DFT results

With r2SCAN+rVV10, we obtain for PdKRbP₂ (Cmcm) an atomic volume of 26.4 Å³/atom.